Simulation summary

crystal & space group & case & functional & computed bandgap [eV] \\
\hline
triclinic C16H8N2 & No. 2 & at p = 1 GPa & HSE06+D3(BJ) & 2.00 \\
triclinic C4Cl4S3 & No. 2 & - & HSE06+D3(BJ) & 3.04 \\
orthorhombic Al2TiO5 & No. 58 & lattice fixed to that of Al2SiO5 & HSE06 & 5.80 \\
Ca5PdAg4 & P4/mmm & +1% uniaxial strain along [100] & HSE06 & 0.00 \\
TiPt2S2Se4 & P3m1 & at 1 GPa & HSE06+D3(BJ) & 0.00 \\
cubic LiScRhSb & No. 216 & - & r2SCAN & 1.00 \\
tetragonal Cu5AgSe & No. 123 & - & HISS & 0.00 \\
cubic ordered Cd0.75Zn0.25Se & No. 215 & - & HSE06 & 1.73 \\
Ti2SnMoS8 & Pmm2 & on the lattice of Ti2VMoS8 & rev-vdW-DF2 & 0.00 \\
tetragonal Pu2Rh2In & No. 127 & +0.8% uniaxial strain parallel to [100] & PBEsol & 0.00 \\
tetragonal BaZnSb2 & No. 129 & +2.4% isotropic strain within the (001) plane & HSE12s & 0.00 \\
cubic Na3CaYSe4 & No. 215 & - & PBEsol & 2.46 \\
La3Ni2Ge2 & Immm & - & HSE06 & 0.00 \\
hexagonal CrPb2 & No. 180 & - & HSE06 & 0.00 \\
trigonal MgIn2SnO6 & No. 164 & lattice fixed to that of MgGa2SnO6 & GW (G0W0 from HSE06) & 3.10 \\
orthorhombic Ta2Ni3PdAu2 & No. 72 & Ibam-ordered, unlike-pair fraction 25% & HSE06 & 0.00 \\